* Pt$_{2}$Ge/InAs(001) interface: r2SCAN with HSE06 band edges (remark: this method failed a lab check: a barrier's change between two contacts on one III–V crystal; this method failed a lab check: a barrier's change between two nitrides or other such compounds on Si or Ge) n-SBH -0.367 eV, p-SBH 0.616 eV